| crystal | space group | theory | calculated E$_g$ [eV] |
|---|---|---|---|
| Mn3B7O13I | F-43c | r2SCAN+U | 4.4 |
| In3GaAl4As8 | P-42m | HSE06 | 1.6 |